Calculated properties

crystal & space group & theory & result \\
\hline
Ni$_{7}$Au$_{2}$ & #162 & r2SCAN & plasma frequency 5.90 eV; √⟨v_F²⟩ 3.60 ×10⁵ m/s; ρλ 7.81 ×10⁻¹⁶ Ω m²; minimum plasma frequency 5.74 eV; maximum plasma frequency 5.98 eV; product of bulk resistivity and mean free path (ρ$_{0λ}$) along the optimal axis 7.72 ×10⁻¹⁶ Ω m² \\
CaYCo$_{2}$Si$_{4}$ & #38 & r2SCAN & optical reflectivity R at 450 nm 41 %; optical reflectivity R at 550 nm 36 %; optical reflectivity R at 633 nm 45 %; optical reflectivity R at 650 nm 46 % \\